* Si solute at the bcc Mo Σ7 (321)[-111] STGB, dopant on Mo site, 2.69 dopant atoms/nm²: PBEsol + Landauer transport (remark: the same calculation in r2SCAN missed its lab check on pure metals' clean boundaries; the solute changed the boundary's structure; may not be converged) ΔRA relative to the clean boundary 0.29 fΩ m², resistance–area product (RA) 1.03 fΩ m², mean electron reflectance 55.9 %, areal Landauer conductance 0.5436 ×10¹⁵ S/m²
* Ag at the Σ9 symmetric tilt GB in fcc Cu with boundary plane (221) and tilt axis [1-10], dopant on Cu site, 5.21 dopant atoms/nm²: LAK + Landauer transport (remark: the same calculation in r2SCAN missed its lab check on pure metals' clean boundaries; the solute changed the boundary's structure) ΔRA relative to the clean boundary -0.026 fΩ m², resistance–area product (RA) 0.227 fΩ m², mean electron reflectance 20.5 %, areal Landauer conductance 0.9038 ×10¹⁵ S/m²